crystal  space group  functional  result
B2Ir3La  P6/mmm, #191  r²SCAN  mean Bader basin volume (La) 17.7 Å³; mean Bader basin volume (Ir) 17.1 Å³; mean Bader basin volume (B) 7.2 Å³
CaNiZn  C2/m  r²SCAN  mean Bader basin volume (Ca) 14.8 Å³; mean Bader basin volume (Ni) 20.1 Å³; mean Bader basin volume (Zn) 23.2 Å³
AlCOSc  P6_3mc, #186  r²SCAN  mean Bader basin volume (Sc) 8.7 Å³; mean Bader basin volume (Al) 4.2 Å³; mean Bader basin volume (C) 19.0 Å³; mean Bader basin volume (O) 14.4 Å³
AuGePd14  Amm2, #38  r²SCAN  mean Bader basin volume (Pd) 15.1 Å³; mean Bader basin volume (Au) 16.9 Å³; mean Bader basin volume (Ge) 13.4 Å³
GeO6RuSr  P-31c, #163  r²SCAN  mean Bader basin volume (Sr) 17.7 Å³; mean Bader basin volume (Ge) 6.1 Å³; mean Bader basin volume (Ru) 9.5 Å³; mean Bader basin volume (O) 14.4 Å³
Cu2DySi2  I4/mmm, #139  r²SCAN  mean Bader basin volume (Dy) 15.9 Å³; mean Bader basin volume (Cu) 13.8 Å³; mean Bader basin volume (Si) 17.0 Å³
ScSn5  Cmmm, #65  r²SCAN  mean Bader basin volume (Sc) 13.4 Å³; mean Bader basin volume (Sn) 28.1 Å³
Mn2Cm2O7  Fd-3m, #227  r²SCAN+U  mean Bader basin volume (Mn) 7.1 Å³; mean Bader basin volume (Cm) 15.9 Å³; mean Bader basin volume (O) 12.0 Å³
Ge3NbNi12  P4/mmm, #123  r²SCAN  mean Bader basin volume (Nb) 11.9 Å³; mean Bader basin volume (Ni) 10.9 Å³; mean Bader basin volume (Ge) 12.6 Å³
LiNbRb2Te4  Fddd, #70  r²SCAN+rVV10  mean Bader basin volume (Rb) 31.6 Å³; mean Bader basin volume (Li) 3.8 Å³; mean Bader basin volume (Nb) 18.4 Å³; mean Bader basin volume (Te) 54.0 Å³
Sr2Mn12P7  P-6  r²SCAN  mean Bader basin volume (Sr) 16.3 Å³; mean Bader basin volume (Mn) 12.1 Å³; mean Bader basin volume (P) 20.0 Å³
SrI2·6H2O  P321, #150  r²SCAN+rVV10  mean Bader basin volume (Sr) 16.7 Å³; mean Bader basin volume (O) 18.3 Å³; mean Bader basin volume (H) 2.5 Å³; mean Bader basin volume (I) 51.1 Å³
SrPt4Bi12  Im-3  r²SCAN+rVV10  mean Bader basin volume (Sr) 22.1 Å³; mean Bader basin volume (Pt) 24.6 Å³; mean Bader basin volume (Bi) 30.8 Å³
Y(SH)2Cl  P21/m  r²SCAN+rVV10  mean Bader basin volume (Y) 14.3 Å³; mean Bader basin volume (H) 6.5 Å³; mean Bader basin volume (S) 24.8 Å³; mean Bader basin volume (Cl) 31.8 Å³
AsF6NiTl2  P-1, #2  r²SCAN+U  mean Bader basin volume (Tl) 27.0 Å³; mean Bader basin volume (Ni) 8.8 Å³; mean Bader basin volume (As) 18.3 Å³; mean Bader basin volume (F) 13.8 Å³
NaLi2TiCl6  P1  r²SCAN+U  mean Bader basin volume (Na) 9.0 Å³; mean Bader basin volume (Li) 3.8 Å³; mean Bader basin volume (Ti) 9.6 Å³; mean Bader basin volume (Cl) 31.0 Å³
La4CBiSb  Cmcm  r²SCAN+rVV10  mean Bader basin volume (La) 25.5 Å³; mean Bader basin volume (C) 17.3 Å³; mean Bader basin volume (Bi) 48.9 Å³; mean Bader basin volume (Sb) 48.0 Å³
Fe4Nb5P4  I4/m, #87  r²SCAN  mean Bader basin volume (Nb) 14.1 Å³; mean Bader basin volume (Fe) 10.7 Å³; mean Bader basin volume (P) 16.1 Å³
K2B10O14(OH)4·H2O  P-1, #2  r²SCAN  mean Bader basin volume (K) 21.2 Å³; mean Bader basin volume (H) 1.7 Å³; mean Bader basin volume (B) 1.4 Å³; mean Bader basin volume (O) 16.5 Å³
CuPd2Rh  P4/mmm, #123  r²SCAN  mean Bader basin volume (Rh) 14.5 Å³; mean Bader basin volume (Pd) 15.0 Å³; mean Bader basin volume (Cu) 11.1 Å³
HgAlIO6  P-31c  r²SCAN  mean Bader basin volume (Hg) 17.9 Å³; mean Bader basin volume (Al) 3.2 Å³; mean Bader basin volume (I) 8.5 Å³; mean Bader basin volume (O) 13.3 Å³
CsCuF4Rb  Cmcm, #63  r²SCAN+U  mean Bader basin volume (Cs) 32.7 Å³; mean Bader basin volume (Rb) 25.8 Å³; mean Bader basin volume (Cu) 8.8 Å³; mean Bader basin volume (F) 14.4 Å³
SSeSn3Te  P2_1/m, #11  r²SCAN+rVV10  mean Bader basin volume (Sn) 25.4 Å³; mean Bader basin volume (Te) 38.7 Å³; mean Bader basin volume (Se) 30.2 Å³; mean Bader basin volume (S) 25.1 Å³
Rb4Mg3SnCl12  Im-3m  r²SCAN+rVV10  mean Bader basin volume (Rb) 28.7 Å³; mean Bader basin volume (Mg) 5.5 Å³; mean Bader basin volume (Sn) 19.3 Å³; mean Bader basin volume (Cl) 32.0 Å³
CoTiZr  P4/nmm, #129  r²SCAN  mean Bader basin volume (Zr) 17.0 Å³; mean Bader basin volume (Ti) 11.0 Å³; mean Bader basin volume (Co) 22.5 Å³
Al2B2Co5Zn  P4/mbm, #127  r²SCAN  mean Bader basin volume (Co) 12.5 Å³; mean Bader basin volume (Zn) 11.0 Å³; mean Bader basin volume (Al) 5.4 Å³; mean Bader basin volume (B) 8.0 Å³
B2Co5P  I4/mcm, #140  r²SCAN  mean Bader basin volume (Co) 9.3 Å³; mean Bader basin volume (B) 7.1 Å³; mean Bader basin volume (P) 12.6 Å³
C6H4Cl2N2O  C2/c, #15  r²SCAN+rVV10  mean Bader basin volume (C) 8.3 Å³; mean Bader basin volume (H) 4.8 Å³; mean Bader basin volume (O) 17.5 Å³; mean Bader basin volume (N) 14.2 Å³; mean Bader basin volume (Cl) 28.3 Å³
Al4Fe5V  P4/mmm, #123  r²SCAN  mean Bader basin volume (V) 8.8 Å³; mean Bader basin volume (Fe) 16.4 Å³; mean Bader basin volume (Al) 8.3 Å³
H3Li4N3Zn  Imm2, #44  r²SCAN  mean Bader basin volume (Li) 3.0 Å³; mean Bader basin volume (Zn) 12.0 Å³; mean Bader basin volume (N) 17.8 Å³; mean Bader basin volume (H) 3.5 Å³
Fe3PtAs4  Pm  r²SCAN  mean Bader basin volume (Fe) 11.0 Å³; mean Bader basin volume (Pt) 18.3 Å³; mean Bader basin volume (As) 17.9 Å³
I3KNaTl  P2_1/m, #11  r²SCAN+rVV10  mean Bader basin volume (K) 23.9 Å³; mean Bader basin volume (Na) 10.3 Å³; mean Bader basin volume (Tl) 33.1 Å³; mean Bader basin volume (I) 55.5 Å³